Task: estimate the PBEsol on HSE06 geometries result for Si on Hf's site in monoclinic HfO2 [P21/c] (charge +1, spin 1/2, about C1 symmetry, nucleus: O with 3 Hf at 2.07 to 2.19 Å and 1 O at 2.19 Å, with the most spin).
Answer: isotropic part of the ¹⁷O hyperfine tensor -47.7 MHz, b(¹⁷O) in A∥ = a + 2b -69.8 MHz, quadrupolar coupling constant χ of oxygen-17 -6.02 MHz and Voronoi spin population of the atom 0.441 electrons

Q: What does DD-PBE0 on HSE06 geometries give for Sn on Si's site next to a vacancy of O in α-quartz SiO2 [P3221] (charge -1, spin 1/2, about C1 symmetry, nucleus: O with 2 Si at 1.61 to 1.63 Å, 3.76 Å from the atom with the most spin)?
A: The isotropic part of the ¹⁷O hyperfine tensor is -54.8 MHz, the b(¹⁷O) in A∥ = a + 2b is -8.64 MHz, the quadrupolar coupling constant χ of oxygen-17 is -4.86 MHz and the Voronoi spin population of the atom is 0.055 electrons.

Task: estimate the PBEsol on HSE06 geometries result for a substitutional iron impurity at the zirconium site in baddeleyite (ZrO2) (charge +2, spin 3, about C1 symmetry, nucleus: O with 1 Fe at 2.21 Å and 2 Zr at 2.25 to 2.30 Å, 2.21 Å from the atom with the most spin) (remark: not a gapped ground state in this method).
Answer: isotropic part of the ¹⁷O hyperfine tensor -13.0 MHz, b(¹⁷O) in A∥ = a + 2b -13.1 MHz, quadrupolar coupling constant χ of oxygen-17 -8.39 MHz and Voronoi spin population of the atom 0.795 electrons

Task: estimate the PBEsol on HSE06 geometries result for a substitutional ruthenium impurity at the zinc site in wurtzite ZnO (charge +3, spin 1/2, about Cs symmetry, nucleus: O with 3 Zn at 1.96 to 1.99 Å and 1 Ru at 2.08 Å, 2.08 Å from the atom with the most spin).
Answer: isotropic part of the ¹⁷O hyperfine tensor 1.94 MHz, b(¹⁷O) in A∥ = a + 2b -1.46 MHz, quadrupolar coupling constant χ of oxygen-17 -1.70 MHz and Voronoi spin population of the atom 0.007 electrons

Task: estimate the r²SCAN on HSE06 geometries result for Mg on Zn's site next to Zn on Ga's site in InGaZnO4 [P2/m] (Ga and Zn ordered in rows, charge 0, spin 1/2, about C1 symmetry, nucleus: O with 1 Ga at 1.89 Å, 2 Zn at 1.99 Å and 1 Mg at 2.10 Å, 2.81 Å from the atom with the most spin) (remark: in a test radical the isotropic part was over 25% off the all-electron value).
Answer: isotropic part of the ¹⁷O hyperfine tensor -4.10 MHz and b(¹⁷O) in A∥ = a + 2b -5.50 MHz

Task: estimate the DD-PBE0 on HSE06 geometries result for the oxygen–oxygen complex (O(i)–O(i)) in α-Al2O3 (charge +1, spin 1/2, about C1 symmetry, nucleus: O with 1 O at 1.33 Å and 2 Al at 1.82 to 2.16 Å, 1.33 Å from the atom with the most spin).
Answer: isotropic part of the ¹⁷O hyperfine tensor -29.0 MHz, b(¹⁷O) in A∥ = a + 2b -51.0 MHz, quadrupolar coupling constant χ of oxygen-17 -15.9 MHz and Voronoi spin population of the atom 0.258 electrons

Task: estimate the DD-PBE0 on HSE06 geometries result for N on O's site next to N on O's site in beta-Ga2O3 [C2/m] (charge -1, spin 1/2, on the O site with 3 Ga at a mean 1.87 Å and the O site with 3 Ga at a mean 1.87 Å, about C2h symmetry, nucleus: O with 3 Ga at 1.82 to 1.94 Å, 3.07 Å from the atom with the most spin, mean of 4 alike) (remark: this charge is never the stable one).
Answer: isotropic part of the ¹⁷O hyperfine tensor 1.13 MHz, b(¹⁷O) in A∥ = a + 2b 0.10 MHz, quadrupolar coupling constant χ of oxygen-17 6.57 MHz and Voronoi spin population of the atom -0.001 electrons